cubic Ir<sub>7</sub>Ti (Fm-3m, #225) by PBEsol => DOS near E<sub>F</sub> (about ±0.2 eV) 0.615 states/eV per atom, VRH shear modulus G 232.9 GPa, VRH-averaged elastic modulus E 574.1 GPa, C11 586.1 GPa, C12 243.7 GPa, C44 286.2 GPa
CsKNaSb (P-3m1), -3% uniaxial strain along [11-20] by HSE06 => softest optical mode frequency at q = 0 (negative if unstable) 33.30 cm^-1
monoclinic MoZnO<sub>4</sub> (P2<sub>1</sub>/c, #14) by HISS => calculated minimum direct band gap 6.508 eV; vs experiment: MoZnO4 (wolframite, P2/c): band gap = 3.22 eV
cubic RhPdMnHf (F-43m, #216) by HSE06 => ΔH<sub>f</sub> -0.83 eV per atom
tetragonal Ir<sub>2</sub>CoTa (I-4m2, #119) by rMS-RPBEl => DOS near E<sub>F</sub> (about ±0.2 eV) 0.825 states/eV per atom, avg. Fermi velocity v<sub>F</sub> 2.704 10⁵ m/s
monoclinic Ba<sub>5</sub>AsP<sub>7</sub> (Cm, #8), on the lattice of Ca5AsP7 by r2SCAN+D4 => calculated VBM–CBM gap 0.48 eV
monoclinic K<sub>2</sub>GeBr<sub>4</sub> (C2/m, #12), on the lattice of K2SnBr4 by HSE06 => mean NN distance 3.008 Å, average Ge-site bond length (6 nearest neighbors) 2.880 Å
LaNbO4 (I41/a), -3% uniaxial strain along [001] by PBEsol => low-frequency dielectric constant 18.9; vs experiment: unstrained LaNbO4 (C2/c): static permittivity = 19.3 (microwave dielectric ceramic)
monoclinic ZrSrSi<sub>2</sub>O<sub>7</sub> (C2, #5), -1% biaxial strain in the (001) plane by LDA => calculated VBM–CBM gap 4.65 eV
orthorhombic ZnHgMg<sub>2</sub>Te<sub>2</sub>Se<sub>2</sub> (Pmm2, #25) by mBEEF => effective mass of electrons 0.15 m₀
rhombohedral Ga<sub>3</sub>MgCa<sub>2</sub> (R-3m, #166) by r2SCAN+D3(BJ)-ATM => calculated VBM–CBM gap 0.00 eV
trigonal ZnYMgGe<sub>2</sub> (P3m1, #156) by LDA => atomic volume 20.4 A^3/atom